Simulation summary

When an ordered alloy with In substituting for 1 of 16 Ge atoms in Ge [Fd-3m, no. 227] (neutral Ge15In cell of symmetry F-43m, in shear on (111) along [11-2], other stresses relaxed) is calculated with RPBE (remark: not checked against measurements; earlier instabilities weren't tested), the ideal shear strength (ISS) taken as the first peak in true stress is 4.31 GPa, the engineering shear strain γm corresponding to the stress maximum is 24.5 % and the change in ideal shear strength relative to the pure host is -12.7 %.